DFT results

We ran VASP (RPBE) on Pt3Sn/Ir(111) at −2% strain, 150 °C and found that its d-band centre is -2.54 eV, its lowest exchange energy with the second layer is 0.78 eV, its CO adsorption energy is -0.647 eV and its M-CO stretch of atop CO is 486 cm⁻¹. When Tl<sub>3</sub>TaTe<sub>4</sub> (I-43m) is calculated with r2SCAN+rVV10, the formation energy is -0.4 eV/atom. We ran r²SCAN on BaIr<sub>2</sub>B<sub>2</sub>H (P4/mmm) and found that its volume is 15 Å³/atom. When La<sub>8</sub>In<sub>2</sub>N<sub>5</sub> (Cmmm) is calculated with PBE, the formation energy is -1.0 eV/atom. We ran r²SCAN on Sr<sub>2</sub>AuO<sub>2</sub>I (R-3m) and found that its magnetic moment is 0.0 μB/atom. When L21 Pd<sub>2</sub>HfAl is calculated with r²SCAN, the formation energy is -0.8 eV/atom. When Ba<sub>2</sub>Sb (I4/mmm) is calculated with r²SCAN, the magnetic moment is 0.0 μB/atom. We ran VASP (RPBE) on Pt on Ir(111) at 10000 Pa and 170 °C (remark: counted from water less hydrogen) and found that its energy of adsorbed O is 1.87 eV. When ScTi<sub>10</sub>As<sub>12</sub> (P3m1) is calculated with r²SCAN, the volume is 18 Å³/atom. We ran r²SCAN on MgTiW<sub>3</sub>N<sub>6</sub> (P1) and found that its density is 10.38 g/cm³, its energy above competing phases is 23 meV/atom, its cohesive energy is 6.41 eV/atom and its states at Fermi level is 0.01 per eV per atom. When palladium(IV) oxide (P-3m1) is calculated with rev-vdW-DF2, the formation energy is -0.5 eV/atom. When α-titanium nitride bromide is calculated with r2SCAN+D4, the density is 4.25 g/cm³. We ran HSE with 33% exact exchange on CuGaSe<sub>2</sub> containing 10^19.4 Zn atoms/cm³, grown at 375 °C, anion richness 1 (0 = anion-poor, 1 = anion-rich) and copper share 1 (remark: in holes, at the solubility limit) and found that its log10 of the doping limit per cm³ is 19.12. We ran r2SCAN+rVV10 on K<sub>2</sub>ThS<sub>3</sub> (C2/m) and found that its magnetic moment is 0.0 μB/atom. We ran Quantum ESPRESSO (PBE, charged gate) on F|Si5|H at +3% strain with 16×10¹² electrons per cm² and found that its Stark shift of the gap is 11 meV. When Al with 0.11% Ca, 200 nm grains and Σ5(310) boundaries is calculated with PBE segregation energy in McLean's isotherm, the solute left in the grains is 0.046 at%. When Pb<sub>3</sub>(AsO<sub>4</sub>)Br<sub>3</sub> (R3m) is calculated with HSE06+D3, the calculated least direct gap is 4.65 eV, the density is 5.93 g/cm³ and the energy above competing phases is 30 meV/atom. We ran DD-RSH-CAM, with the vacuum from r2SCAN+rVV10 on the (0001) surface of SnGeO3 (R-3) and found that its ionisation energy by DD-RSH-CAM at the most stable face is 5.61 eV and its electron affinity by DD-RSH-CAM is 1.94 eV. When PbTaF<sub>7</sub> (P-1) is calculated with HSE06, the calculated band gap is 6.5 eV. When Ti2Ta2Al2C5 (R-3m) is calculated with r²SCAN, the formation energy is -0.6 eV/atom. We ran r²SCAN on Tb<sub>5</sub>Ni<sub>2</sub>Te<sub>2</sub> (Cmcm) (ISPIN = 1) and found that its formation energy is -0.9 eV/atom. When YCoSi (Pnma) is calculated with r2SCAN+rVV10, the magnetic moment is 0.0 μB/atom. We ran PBE on the CeZrRe<sub>3</sub>Ru(0001) surface (P-3m1) (different surface termination) and found that its surface energy is 1.8 J/m2. When ZrO2: monoclinic ZrO2 with 1 C and 2 Si added, and 2 Zr removed, structure 86fc11 is calculated with our DFT code (PBEsol), the energy from the start is -0.82 eV. When ZrCuAu (I4mm) is calculated with r²SCAN, the volume is 17 Å³/atom. We ran PBE on the (0001) surface of hcp Sc (P63/mmc) and found that its surface energy is 1.3 J/m2. We ran VASP (PBEsol with hybrid band edges) on WS2, doped with 10^18.5 cm⁻³ Sb, grown at 650 °C with anion share 0.3 and found that its log10 of the holes per cm³ is 16.15 and its supersaturation is 0.997 eV. We ran r²SCAN on the Ba<sub>2</sub>PdAg(111) surface (Fm-3m) and found that its surface energy is 0.5 J/m2. We ran HSE06 on Li<sub>2</sub>Ca<sub>3</sub>S<sub>4</sub> (R-3m) and found that its calculated least direct gap is 4.57 eV. When the La<sub>3</sub>CuGeSe<sub>7</sub>(10-10) surface (P6<sub>3</sub>) (different surface termination) is calculated with r²SCAN, the surface energy is 0.6 J/m2. We ran r²SCAN on Sc<sub>3</sub>Co<sub>2</sub>In<sub>4</sub> (P-6) and found that its volume is 19 Å³/atom. We ran VASP (PBE) on Pd on Rh(100), at 450 K and 0.05 ML/s and found that its terrace barrier is 0.694 eV, its log10 of the islands per cm² is 11.99, its seed left bare at 1 ML is 7.76 % and its atoms swapped into the seed is 0.0 %.